DFT results

Task: estimate the PET-OMat-S (machine-learned potential) result for Al$_2$Ru$_2$La$_2$C [C2/m, monoclinic].
Answer: lowest optical phonon at the zone centre (negative if imaginary) 94.85 cm⁻¹

Q: What does DFT-PBEsol give for ordered K$_2$CuP$_{0.5}$Sb$_{0.5}$ [Amm2, orthorhombic]?
A: The lowest optical phonon at the zone centre (negative if imaginary) is 60.20 cm⁻¹.

Task: estimate the DFT-PBEsol result for PtMoTa$_2$ [P4/mmm, tetragonal].
Answer: lowest optical phonon at the zone centre (negative if imaginary) 108.8 cm⁻¹

Task: estimate the PET-OMat-S (machine-learned potential) result for Ti2Pt3 [Cmcm].
Answer: lowest optical phonon at the zone centre (negative if imaginary) 49.87 cm⁻¹

Q: What does SevenNet-0 (machine-learned potential) give for InPtRuMg [P4/mmm, tetragonal] (remark: doubtful: it relaxed to a cell whose proportions differ from the given one's by over 8%)?
A: The lowest optical phonon at the zone centre (negative if imaginary) is 48.46 cm⁻¹.

Q: What does DFT-PBEsol give for CoZr$_2$Sb [P2$_1$/m, monoclinic]?
A: The lowest optical phonon at the zone centre (negative if imaginary) is 75.76 cm⁻¹.

Task: estimate the r2SCAN+D3(BJ) result for carbon diselenide [P4$_2$/mnm, tetragonal] (at a pressure of 2 GPa).
Answer: lowest optical phonon at the zone centre (negative if imaginary) 49.92 cm⁻¹

Task: estimate the MACE-MPA-0 (machine-learned potential) result for ZnSnSSe [P2/m, monoclinic].
Answer: lowest optical phonon at the zone centre (negative if imaginary) -69.34 cm⁻¹